DFT results

The band of the rock of CH2 bonded to C and two Ru (the 3rd highest in wavenumber of 3 such; one mode per cell) at the reacting site after the step Et* → CH2=CH2* + H* (earlier: Et is adsorbed alone) on clean Ru(0001) (in-plane cell area of 1.0 nm²) was studied in r2SCAN+rVV10 (remark: such values missed their lab check in r2SCAN+rVV10; the product may have lower forms), where its ν̃_harm equals 697 cm⁻¹ and its ω_harm (D in place of H) equals 513 cm⁻¹.
Within DFT (r2SCAN), a Si–vacancy defect pair (Si(Y)–V(O)) in cubic Y2O3 (space group Ia-3) (charge +2, C1 symmetry, local vibrational mode: the highest of 4) (remark: its lab check passed, but had no case like this) is found to have a ν_harm of 789 cm⁻¹ and a harmonic wavenumber for ²⁸Si → ³⁰Si isotopic substitution at the Si atom of the defect of 778 cm⁻¹.
The band of the O-H stretch of hydrogen-bonded OH bonded to Hf and Si (one mode per cell) at the reacting site before the step O-HfBr3* + H2O → O-HfBr2(OH)* + HBr (earlier: HfBr4 binds at O-H and loses Br as HBr) on α-cristobalite SiO2(101) surface with 4.9 single silanol groups per nm² (in-plane cell area of 1.6 nm²) was studied in r2SCAN+rVV10 (remark: such values missed their lab check in r2SCAN+rVV10), where its ν̃_harm equals 3511 cm⁻¹ and its ω_harm (D in place of H) equals 2557 cm⁻¹.
A loss peak (mostly the scissor of NH2 bonded to Si) in the infrared difference spectrum (after less before, reacting groups only, field normal to the surface, 20 cm-1 line width) of the step Ru(dmbd)(CO)3 → Ru(dmbd)(CO)2* + CO (dmbd = 2,3-dimethylbutadiene) on β-Si3N4(0001) with 6.0 NH2/nm² and 6.0 NH/nm² (in-plane cell area of 1.5 nm²) was studied in r2SCAN+rVV10 (remark: such values missed their lab check in r2SCAN+rVV10; the product may have lower forms), where its ν̃_harm equals 1536 cm⁻¹.